At the HSE06 ΔSCF on r²SCAN geometries level, an O atom (neighbours Ga at 1.89 Å (which has 5 O), Ga at 1.98 Å (5 O), In at 2.12 Å (5 O)) in amorphous In-Ga oxide (In:Ga = 2:1) (defect-free, quenched sample 6) (remark: not checked against measurements; a learned potential made the glass) shows an O 1s binding energy relative to the average for oxygen in the defect-free film of -0.04 eV.